Computed values

| crystal | symmetry | system | functional | remark | result |
|---|---|---|---|---|---|
| hexagonal molybdenum phosphide (MoP) | P6̄m2 | Li diffusing by the vacancy mechanism, substitutional on the Mo site, paired with V_Mo | optB86b-vdW on r2SCAN geometries | not checked against measurements; a structure wasn't relaxed in its final electronic state; a saddle isn't fully relaxed; activation energies built on it missed their lab check | barrier to migration parallel to the (001) plane 3.89 eV; upper bound on the 3D migration barrier 5.32 eV; highest saddle-point energy for solute jumps, relative to the most stable solute–vacancy pair 0.66 eV |
| zircon (ZrSiO₄) | - | interstitial Mn (Mnᵢ) diffusion, path: the lowest for long-range travel along one line, charge +3 | PBEsol | not checked against measurements | migration barrier Em 0.62 eV; migration volume (positive if pressure raises the barrier) 0.7 Å3 |